## Sc3InN4 (Pmmm), -2.4% biaxial strain in the (010) plane
r²SCAN results
longest distance from Sc to its first shell of neighbours: 2.320 Å
strain normal to the (010) plane: 1.769 %

## Sc₂NiAs (Amm2, orthorhombic), -2% biaxial strain in the (001) plane
r²SCAN results
longest distance from Sc to its first shell of neighbours: 2.960 Å
strain normal to the (001) plane: 1.448 %

## Sc2GaAlN4 (P2/m), +2% uniaxial strain along [100]
r²SCAN results
longest distance from Sc to its first shell of neighbours: 2.271 Å
mean transverse strain: -0.445 %

## ScGa2AlN4 (Amm2), -0.75% uniaxial strain along [100]
r²SCAN results
longest distance from Sc to its first shell of neighbours: 2.069 Å
mean transverse strain: 0.199 %

## ScBrI₂ (C2/m, monoclinic), at 6 GPa
HSE06+D3 results
longest distance from Sc to its first shell of neighbours: 2.800 Å
change in volume: -19.93 %

## YSc₂In₂N₅ (Cm, monoclinic), +4.5% biaxial strain in the (001) plane
r²SCAN results
longest distance from Sc to its first shell of neighbours: 2.547 Å
strain normal to the (001) plane: -3.085 %

## Sc₃In₃Ga₂N₈ (P2/m, monoclinic), -2.4% biaxial strain in the (010) plane
r²SCAN results
longest distance from Sc to its first shell of neighbours: 2.262 Å
strain normal to the (010) plane: 1.562 %

## wolframite-type ScTaO₄, -3% uniaxial strain along [010]
r²SCAN results
longest distance from Sc to its first shell of neighbours: 2.158 Å
mean transverse strain: 0.853 %